- Pd3In2Bi2 in C2/m: DFT (LDA) electronic DOS in a window of about ±0.2 eV centered on the Fermi energy 0.434 states/eV per atom
- orthorhombic FePtPdNi in Pmmm, +3% isotropic strain within the (001) plane: DFT-PBEsol electronic DOS in a window of about ±0.2 eV centered on the Fermi energy 0.866 states/eV per atom, avg. Fermi velocity vF 2.902 10⁵ m/s, degree of spin polarisation around EF -54.65 %, max. atomic spin moment ms 3.253 μ_B